Task: estimate the r²SCAN+rVV10 result for the (110) face of As5Se8 (space group F-43m).
Answer: E_vac − EF 4.88 eV

Q: What does DFT-r2SCAN give for the (101) face of orthorhombic palladium monogermanide?
A: The E_vac − EF is 4.83 eV.

Q: What does DFT-r2SCAN give for the (311) face of Pd5Si2 (space group C2/c)?
A: The E_vac − EF is 4.68 eV.

Task: estimate the DFT-r2SCAN result for the (21-30) face of GaNbTi (space group P63/mmc).
Answer: E_vac − EF 4.29 eV

Q: What does DFT-r2SCAN give for the (110) face of Au3CaSc2 (space group P4/mmm)?
A: The E_vac − EF is 3.37 eV.

Q: What does DFT-r2SCAN give for the (116) face of Mn2Si2Y (space group I4/mmm)?
A: The E_vac − EF is 3.73 eV.

Task: estimate the r²SCAN+rVV10 result for the (100) face of Hf4NO (space group P21/c).
Answer: E_vac − EF 3.80 eV

Task: estimate the r²SCAN+rVV10 result for the (11-26) face of Ge2Te3 (space group R-3m).
Answer: E_vac − EF 4.92 eV

Task: estimate the DFT-r2SCAN result for the (011) surface of LiTa5Ru6 (space group Immm).
Answer: E_vac − EF 3.72 eV

Task: estimate the DFT-r2SCAN result for the (110) surface of PdIn (space group Pm-3m).
Answer: E_vac − EF 4.55 eV

Q: What does DFT-r2SCAN give for the (11-1) face of Co4MnS8 (space group C2/m)?
A: The E_vac − EF is 5.61 eV.

Task: estimate the DFT-r2SCAN result for the (31-1) surface of Ti4N3 (space group C2/m).
Answer: E_vac − EF 3.06 eV